Simulation summary

Within DFT-PBEsol, Li2AcGaSe3S [#8] is found to have a bulk modulus B0 of 52 GPa.

HfZrRh2As2 [#160] was studied in PET-MAD-S 1.6+D3(BJ) (machine-learned potential), where its bulk modulus B0 equals 156 GPa.

CaPt3Ga4 [#123] was studied in DFT-PBEsol, where its bulk modulus B0 equals 118 GPa.

Within DFT-PBEsol, La3SeS2 [#164] is found to have a bulk modulus B0 of 85 GPa.

Within PET-MAD-S 1.6 (machine-learned potential), BeCdZn2S4 [#8] is found to have a bulk modulus B0 of 74 GPa.

BiSbTe3 [#10] was studied in DFT (LDA), where its bulk modulus B0 equals 40 GPa.

CsKRb2Te2 [#164] was studied in PET-OMAD-S+D3(BJ) (machine-learned potential), where its bulk modulus B0 equals 18 GPa.

Within PET-OMAD-S (machine-learned potential), GaSbSSe3 [#1] is found to have a bulk modulus B0 of 14 GPa.

Within DFT-PBEsol, ScSbS [#129] is found to have a bulk modulus B0 of 67 GPa.

V2SSe2Te [#156] was studied in rVV10, where its bulk modulus B0 equals 38 GPa.

Within PET-MAD-S 1.6 (machine-learned potential), Ag4Zn [#71] is found to have a bulk modulus B0 of 87 GPa.

Within hybrid DFT (HSE06), TiPt2Ag [I4/mmm] is found to have a bulk modulus B0 of 212 GPa.

Within PET-MAD-S 1.6 (machine-learned potential), Ca2AgAu5Ga4 [#71] is found to have a bulk modulus B0 of 84 GPa.

Within PET-OMat-S (machine-learned potential), GaAlB2AsP3 [#6] is found to have a bulk modulus B0 of 101 GPa.

ZrTi2NbGe2 [#99] was studied in DFT-PBEsol, where its bulk modulus B0 equals 153 GPa.

SrPbHf2O6 [Imm2] was studied in DFT-PBEsol, where its bulk modulus B0 equals 165 GPa.